Simulation summary

compound; space group; method; reflectance (λ = 450 nm) [%]; reflectance (λ = 550 nm) [%]; reflectance (λ = 633 nm) [%]; reflectance (λ = 650 nm) [%]
Rh4CuAl5; P4/mmm; r²SCAN; 44; 52; 57; 58